## O2 interstitial in amorphous InGaZnO4 with a low mass density of 5.24 g cm⁻³, site next to a void, relaxing at q = 0 to triplet O2 with no O–metal bonds
HSE06 results
remark: a learned potential made the glass; not checked against measurements, and a related check on crystals missed; one site in one model; includes a lasting rearrangement of the glass
effective correlation energy U: -0.57 eV